DFT results

TiTaC2 (P4/mmm) was studied in DFT (r2SCAN), where its bulk elastic modulus equals 305 GPa.

Within DFT (r2SCAN), ScHf4TaGe4 (P4/m) is found to have a bulk elastic modulus of 143 GPa.

Within DFT (r2SCAN), Sc2ZrN2 (R-3m) is found to have a bulk elastic modulus of 138 GPa.

Ta2CoP (P2_1/m) was studied in DFT (r2SCAN), where its bulk elastic modulus equals 251 GPa.

Ba7SbSe5 (Cmcm) was studied in r2SCAN+rVV10, where its bulk elastic modulus equals 34 GPa.

La6N5S (C2/m) was studied in DFT (r2SCAN), where its bulk elastic modulus equals 118 GPa.

Within DFT (r2SCAN), ScAgAu2 (Pmmn) is found to have a bulk elastic modulus of 120 GPa.

Within DFT (r2SCAN), CaLa9Sn2 (P4/mmm) is found to have a bulk elastic modulus of 31 GPa.

Within r2SCAN+rVV10, C20H20N6NiO10 (P-1) is found to have a bulk elastic modulus of 21 GPa.

Within DFT (r2SCAN), CaSnN2 (R-3m) is found to have a bulk elastic modulus of 158 GPa.

Within DFT (r2SCAN), Mn4GeAs3 (Pmm2) is found to have a bulk elastic modulus of 65 GPa.

La2IrGa2 (C2/m) was studied in DFT (r2SCAN), where its bulk elastic modulus equals 72 GPa.

Within DFT (r2SCAN), MgRh2Al (P4/mmm) is found to have a bulk elastic modulus of 163 GPa.

TiGeSb (P4/nmm) was studied in DFT (r2SCAN), where its bulk elastic modulus equals 107 GPa.

β-aluminum titanate was studied in DFT (r2SCAN), where its bulk elastic modulus equals 203 GPa.

Within DFT (r2SCAN), SrNbO3 (Cmcm) is found to have a bulk elastic modulus of 164 GPa.

Zr4AuIn3 (P4/mmm) was studied in DFT (r2SCAN), where its bulk elastic modulus equals 108 GPa.

TaIrSi (Pnma) was studied in DFT (r2SCAN), where its bulk elastic modulus equals 279 GPa.

Within r2SCAN+rVV10, Ag2GeSiTe4 (Fmm2) is found to have a bulk elastic modulus of 40 GPa.

ScZr4In5 (P4/mmm) was studied in DFT (r2SCAN), where its bulk elastic modulus equals 94 GPa.

Within DFT (r2SCAN), NbRh2Pt (P4/mmm) is found to have a bulk elastic modulus of 276 GPa.

MnSc2Se4 (C2/m) was studied in DFT (r2SCAN), where its bulk elastic modulus equals 56 GPa.

Within DFT (r2SCAN), Ba2(NO3)(OH)3 (P-62m) is found to have a bulk elastic modulus of 49 GPa.

InAlMoO6 (P4_2nm) was studied in DFT (r2SCAN), where its bulk elastic modulus equals 211 GPa.